Simulation summary

[HSE06 hybrid DFT] Pb4SnSTe4 (I4/mmm), -2.4% uniaxial strain along [001]: theoretical direct band gap = 0.602 eV
[SOGGA11] CoMoNbTi (Imm2): atomic volume = 15.3 Å3/atom
[SOGGA11] Cu4NiAl5 (P4/mmm): heat of formation = -0.24 eV atom⁻¹
[DFT (PBEsol)] ErN4Ti3 (P63/mmc): D_calc = 7.499 g/cc, average nearest-neighbour interatomic distance = 2.129 Å, cell length a = 3.039 Å, unit cell dimension c = 20.32 Å, average distance from the Er site to its 6 nearest neighbors = 2.336 Å
[vdW-DF2] Nb3Te2 (I4/mmm), uniaxially strained by +0.75% along [110]: near-Fermi-level density of states (DOS, window half-width ≈ 0.2 eV) = 0.500 states/eV per atom
[PET-OMat-S (machine-learned potential)] AlCa6O2Sn (Fm-3m): arithmetic mean of the Voigt and Reuss shear moduli = 37.68 GPa, aggregate Young's modulus Y (VRH) = 90.71 GPa, elastic stiffness constant C11 = 85.90 GPa, elastic stiffness constant C12 = 33.58 GPa, elastic stiffness constant C44 = 48.13 GPa, Poisson's ratio (Voigt–Reuss–Hill average) = 0.204
[r2SCAN meta-GGA] Ga4ScTa2 (I4/mmm), (001) plane strained biaxially by +1.5%, remaining dimensions unchanged: average nearest-neighbour interatomic distance = 2.717 Å, shortest Ga–neighbor distance in the first coordination shell = 2.668 Å, d_max from Ga to its first coordination shell = 2.912 Å
[r2SCAN-L] MnS2 (Fmm2): near-Fermi-level density of states (DOS, window half-width ≈ 0.2 eV) = 0.714 states/eV per atom, mean carrier speed at the Fermi energy = 2.101 10⁵ m/s, spin polarisation near the Fermi level = -17.21 %, maximum local spin moment = 3.067 μ_B [observed: MnS2 (Pa-3): ordered moment = 5 μB (for Mn, 4.2 K)]